Q: What does HSE06 on r²SCAN geometries give for an O atom (bonded to 2 In and 2 Zn; 3.42 Å from the defect) at an O vacancy holding two H (charge +2; as one H on metal and a hydroxyl; the missing O was bonded to 1 In, 1 Ga and 1 Zn; nearest metals Ga at 1.6 Å, Zn at 2.0 Å, Zn at 3.0 Å, In at 3.0 Å and In at 3.6 Å) in amorphous InGaZnO4 of low density (5.24 g/cm³) (remark: such values missed their lab check; a learned potential made the glass)?
A: The nuclear quadrupole coupling constant C_Q of ¹⁷O is -1.76 MHz.